DFT results

[r2SCAN meta-GGA] tetragonal Ti4NiC2 (I4/mmm, tetragonal): net magnetic moment = 0.00 μB/atom
[r2SCAN meta-GGA] orthorhombic BaIrZn3 (Imma, orthorhombic): net magnetic moment = 0.00 μB/atom
[r2SCAN meta-GGA] orthorhombic BaW2O6 (Cmcm, orthorhombic): net magnetic moment = 0.00 μB/atom
[HSE06 hybrid DFT] orthorhombic AgZn2BO4 (Pmn21, orthorhombic): net magnetic moment = 0.00 μB/atom
[r2SCAN meta-GGA] orthorhombic Sc4Co3Pt (Pmmm, orthorhombic): net magnetic moment = 0.14 μB/atom
[r2SCAN meta-GGA] monoclinic Tm2C2Te (C2/c, monoclinic) (remark: 4f moments left out): net magnetic moment = 0.00 μB/atom
[r²SCANh] monoclinic HgZn11Mo12O48 (C2, monoclinic): net magnetic moment = 0.00 μB/atom
[r2SCAN meta-GGA] CaRhZn2 (Pnma): net magnetic moment = 0.00 μB/atom
[r2SCAN meta-GGA] Sr3TeO6 (P21/c): net magnetic moment = 0.00 μB/atom
[HSEsol] triclinic K8Ag8Bi7InCl40 (P-1, triclinic): net magnetic moment = 0.00 μB/atom
[HSE06 hybrid DFT] monoclinic Ni2V4O9 (Cc, monoclinic): net magnetic moment = 0.13 μB/atom
[r2SCAN meta-GGA] Ti2CdC MAX phase: net magnetic moment = 0.00 μB/atom
[r2SCAN meta-GGA] monoclinic AgMoO2(PO4) (P21/c, monoclinic): net magnetic moment = 0.00 μB/atom
[HSE06 hybrid DFT] trigonal CaBi2O6 (P-31m, trigonal): net magnetic moment = 0.00 μB/atom
[r2SCAN meta-GGA] tetragonal BaNd2ZnO5 (I4/mcm, tetragonal) (remark: 4f moments left out): net magnetic moment = 0.00 μB/atom
[r2SCAN meta-GGA] tetragonal Pr2VO4(AsO4) (I-4m2, tetragonal) (remark: 4f moments left out): net magnetic moment = 0.00 μB/atom
[r²SCAN+rVV10] monoclinic BiScTe3 (P21/m, monoclinic): net magnetic moment = 0.00 μB/atom
[r2SCAN meta-GGA] Heusler Co2HfSn (Fm-3m, cubic): net magnetic moment = 0.50 μB/atom; vs measured: saturation moment per atom 0.393 μB (Heusler)
[r2SCAN meta-GGA] tetragonal YZr2Ga (P4/mmm, tetragonal): net magnetic moment = 0.00 μB/atom
[r²SCAN+rVV10] monoclinic Ba2Pt2In (C2/c, monoclinic): net magnetic moment = 0.00 μB/atom
[r²SCAN+rVV10] monoclinic Ba3CuAg (C2/m, monoclinic): net magnetic moment = 0.00 μB/atom
[r2SCAN meta-GGA] rock-salt germanium monoselenide: net magnetic moment = 0.00 μB/atom
[r2SCAN meta-GGA] KNaGdNbO5 (P4/nmm) (remark: the magnetic order is undecided): net magnetic moment = 0.78 μB/atom
[r2SCAN meta-GGA] LiTa3O8 (P21/c): net magnetic moment = 0.00 μB/atom